Computed values

At the DFT (PBE) level, a germanium-for-boron substitution (Ge_B) in a sheet of BP (on 1 of 16 sublattice sites) shows a substitutional energy of 1.76 eV.
At the DFT (PBEsol) level, Co2HfSi2 (I4/mmm) shows a lattice constant a of 3.689 angstrom, a c-axis lattice parameter of 9.532 angstrom, a crystallographic density Dx of 9.023 g/cm^3, a mean nearest-neighbor separation of 2.342 angstrom and an average nearest-neighbor distance around Hf (CN = 16) of 2.934 angstrom.
At the DFT (PBE) level, a phosphorus-for-nitrogen substitution (P_N) (site 2 of 6) in Ga4ScAlN6 (Cm) (on 1 of 18 sublattice sites) shows a substitutional energy of 3.27 eV.
According to DFT (PBE), the (100) facet of LaIrSi3 (I4mm) (slab thickness = 8.6 Å) has a mean nearest-neighbor separation of 2.532 angstrom, a slab thickness between the outermost nuclei of 6.502 angstrom and a minimum interatomic distance of 2.316 angstrom.
At the SevenNet-0 (machine-learned potential) level, the (100) facet of CsCNS (Pnma) (slab thickness = 11.9 Å) shows a surface formation energy of 0.09 J/m2.
According to DFT (PBEsol), a sheet of SbAsO4 has an IP of 6.73 eV.
At the DFT (PBEsol) level, the (11-20) facet of In3Ga2P4As (R3m) (slab thickness = 6.2 Å) shows an IP of 5.15 eV.
At the DFT (PBEsol) level, the (010) facet of Ti2CrN3 (Immm) (slab thickness = 6.3 Å) shows a near-Fermi-level density of states (DOS, window half-width ≈ 0.2 eV) of 0.374 states/eV per atom, an electron spin polarization in an energy window around EF of 12.38 % and a largest local spin magnetic moment μ_spin of 2.690 μB.
At the optB88-vdW level, the (111) facet of face-centered cubic Co (slab thickness = 8.1 Å) shows a near-Fermi-level density of states (DOS, window half-width ≈ 0.2 eV) of 0.845 states/eV per atom, an electron spin polarization in an energy window around EF of -64.18 % and a largest local spin magnetic moment μ_spin of 1.693 μB.
In the lab, the (111) surface of W (Im-3m) shows a work function of 4.38 eV (single crystal, (111) face, from Richardson plot, thermionic emission). According to DFT (PBE), the (111) surface of W (Im-3m) (7.3 Å film) has an E_vac − EF of 4.31 eV.
At the DFT (PBE) level, the (10-10) facet of delta-Al3Ni2 (slab thickness = 7.0 Å) shows an E_vac − EF of 4.53 eV.
In the lab, HfO2 (phase not stated) shows an electron affinity of 2.7 eV. At the MS2 level, the (100) facet of t-HfO2 (slab thickness = 3.6 Å) shows a conduction band minimum below the vacuum level of 2.10 eV.
According to PET-MAD-S 1.6 (machine-learned potential), the (001) surface of B20 CoSi (P213) (4.4 Å film) has a surface formation energy of 2.15 J/m2.
According to vdW-DF-C09, Li2SrPbN2 (Fmmm) has a V/N of 17.6 A^3/atom.
According to DFT (PBE), HfNb3O8 (Pmmm) has a near-Fermi-level density of states (DOS, window half-width ≈ 0.4 eV) of 0.446 states/eV per atom.
At the DFT (PBEsol) level, HfZr3Si4S4 (I4mm) shows a V/N of 16.5 A^3/atom.
At the DFT (PBE) level, the (110) facet of Li3PS2Se2 (Fmm2) (slab thickness = 11.6 Å) shows an IP of 5.93 eV.
At the DFT (PBE) level, RuRhAgAl (F-43m) shows a lowest optical-branch frequency at the BZ center (negative for an imaginary mode) of 144.3 cm^-1.
According to DFT (PBE), a sheet of Ga3TeSe2 has an IP of 5.60 eV.
At the PET-OMat-S (machine-learned potential) level, the (001) facet of NaCl-type LuBi (slab thickness = 15.3 Å) shows a surface formation energy of 0.45 J/m2.
At the DFT (PBE) level, a neutral missing tantalum atom (V_Ta) in TaNb2N3 (P-6m2) (24-atom host supercell, chemical potentials taken from the elemental phases) shows an energy of formation of 3.61 eV.
According to DFT (LDA), the (11-20) facet of MgCd2SeTe2 (P3m1) (slab thickness = 6.8 Å) has a conduction band minimum below the vacuum level of 4.10 eV.
At the MACE-MPA-0 (machine-learned potential) level, S substituting for N in Ge3N4 (I-43d) (1 in 16) shows a substitutional energy of 1.55 eV.
According to HSE06@PBE, Ga4Al2SbAs5 (Cm) has a computed electronic band gap of 0.88 eV.